DFT results

r²SCAN gives orthorhombic Ba2AuSn3 in Fmmm a DOS at the Fermi level (SOC included) of 0.22 per eV per atom.
r²SCAN gives rhombohedral Sr3CaIr8 in R3m an atomic volume of 19 Å³ per atom.
r2SCAN+U predicts that cubic SrCaTiNbO6 in F-43m has a L* value of 26, a redness (a*) of -10, a color parameter b* of -15 and a C* value in CIELAB color space of 18.
r²SCAN gives monoclinic La4Cu2Au5 in P2/m a L* value of 77, a redness (a*) of 3, a color parameter b* of 12 and a C* value in CIELAB color space of 12.
r2SCAN+U predicts that monoclinic KNiGa2(PO4)3·2H2O in C2/c has a main component V_zz of the EFG tensor at K of 1.91 ×10²¹ V/m², an EFG asymmetry parameter η at the K site of 0.32, an absolute value of the nuclear quadrupole coupling constant of potassium of 2.79 MHz, a position of the highest-frequency peak in the potassium NQR spectrum of 1.42 MHz, a main component V_zz of the EFG tensor at Ni of 1.27 ×10²¹ V/m² and an EFG asymmetry parameter η at the Ni site of 0.51.
r²SCAN predicts that monoclinic Fe2Co5Pt5 in C2/m has a ħω_p of 5.25 eV, an rms band velocity at the Fermi level of 4.63 ×10⁵ m/s, a bulk resistivity × electron mean free path of 11.3 ×10⁻¹⁶ Ω m², a lowest Drude plasma frequency of 4.63 eV, a maximum plasma energy ħω_p of 6.11 eV and a resistivity scaling figure of merit ρλ for the best axis of 6.97 ×10⁻¹⁶ Ω m².
r2SCAN+U predicts that monoclinic CaFe2(HPO4)(PO4)2 in P2_1/c has a main component V_zz of the EFG tensor at Ca of 2.49 ×10²¹ V/m², an EFG asymmetry parameter η at the Ca site of 0.40, an absolute value of the nuclear quadrupole coupling constant of calcium of 2.45 MHz, a position of the highest-frequency peak in the calcium NQR spectrum of 0.517 MHz, a main component V_zz of the EFG tensor at H of 3.38 ×10²¹ V/m² and an EFG asymmetry parameter η at the H site of 0.11.
r²SCAN gives tetragonal LaScSn6 in P4/mmm a DOS at the Fermi level (SOC included) of 0.59 per eV per atom.
r²SCAN predicts that monoclinic Y4Ta2Ge3C3 in C2/c has a mean atoms-in-molecules (AIM) charge on Y of 1.68 e, a mean atoms-in-molecules (AIM) charge on Ta of 1.52 e, a mean atoms-in-molecules (AIM) charge on Ge of -1.15 e and a mean atoms-in-molecules (AIM) charge on C of -2.10 e.
r²SCAN predicts that tetragonal Ti4NbC4 in I4/m has a mean atoms-in-molecules (AIM) charge on Ti of 1.65 e, a mean atoms-in-molecules (AIM) charge on Nb of 1.17 e and a mean atoms-in-molecules (AIM) charge on C of -1.94 e.
r²SCAN predicts that hexagonal HfTiB4 in P6/mmm has a mean atoms-in-molecules (AIM) charge on Hf of 1.65 e, a mean atoms-in-molecules (AIM) charge on Ti of 1.55 e and a mean atoms-in-molecules (AIM) charge on B of -0.80 e.
r²SCAN predicts that orthorhombic YSc2Rh in Pnma has a main component V_zz of the EFG tensor at Y of -4.82 ×10²¹ V/m², an EFG asymmetry parameter η at the Y site of 0.89, a main component V_zz of the EFG tensor at Sc of 2.30 ×10²¹ V/m², an EFG asymmetry parameter η at the Sc site of 0.72, an absolute value of the nuclear quadrupole coupling constant of scandium of 12.2 MHz and a position of the highest-frequency peak in the scandium NQR spectrum of 2.48 MHz.
r²SCAN gives orthorhombic CuGe2As3 in Imm2 a ħω_p of 1.85 eV, an rms band velocity at the Fermi level of 5.87 ×10⁵ m/s, a bulk resistivity × electron mean free path of 88.1 ×10⁻¹⁶ Ω m², a lowest Drude plasma frequency of 1.06 eV, a maximum plasma energy ħω_p of 2.53 eV and a resistivity scaling figure of merit ρλ for the best axis of 49.0 ×10⁻¹⁶ Ω m².
r²SCAN gives monoclinic NaCaBeF5 in C2/c a ΔH_f of -3.6 eV atom⁻¹.
r²SCAN gives orthorhombic V5Ir2Pt4 in Pbam an electronic density of states at the Fermi level N(E_F) of 0.65 per eV per atom.
HSE06 gives trigonal SrSn(SO4)2 in P-3 a theoretical smallest valence-to-conduction band separation at the same k-point of 4.98 eV, a theoretical fundamental gap including spin–orbit effects of 4.84 eV and a theoretical minimum direct band gap with spin-orbit coupling of 4.94 eV.